Computed values

Ga₅InN₆ (P3m1, trigonal), +3% biaxial strain in the (0001) plane, other dimensions held by DFT (r2SCAN) => electron effective mass 0.13 m0
GeMo₂Sn (P-6m2, hexagonal), at 4 GPa by revTPSS => cell volume per atom 16.5 Å^3/atom